α-Al2O3 (R-3c), S on O's site, charge 0, atom: Al with 5 O at 1.80 to 2.07 Å and 1 S at 2.10 Å, 2.1 Å from the defect | r2SCAN | ground-state Bader charge of Al: 2.48 e | Bader charge difference Δq of Al (defective minus pristine crystal): -0.03 e